PBE0-D3(BJ)//ωB97X-D3(BJ) run on gaseous Cr(CO)4⁺, sextet, cation of: tetracarbonylchromium (remark: a ground state's spin is unsure) finished: ΔE_elec (quartet − sextet) = -0.09 eV